formula	case	functional	ionization energy [eV]
CuPt-ordered Ga0.5Al0.5As(11-20) surface	10.0 Å thick film	revPBE+D3(BJ)	4.92